DFT results

otherwise clean Si₀.₅Ge₀.₅(001)-(2×1) coherently strained to Si (−2.0% strain), reaction AlCl2* → AlCl* + Cl* (decomposition of an adsorbed fragment; the group's Cl moves to a surface Si atom that is two bonds from its site, and its Al atom bonds to a surface Si atom that is bonded to its site) at the two atoms of one dimer (Si-AlCl2 and Si-Cl), periodic surface cell, 2.36 nm²; r2SCAN+rVV10 (remark: one random arrangement of the alloy; the surface rearranged as it relaxed); d(Cl–Si) at the TS (bond formed) 2.14 Å; d(Al–Si) at the TS (bond formed) 3.06 Å; d(Al–Cl) at the TS (bond cleaved) 2.87 Å; lower bound on the imaginary frequency of the transition state 32 cm⁻¹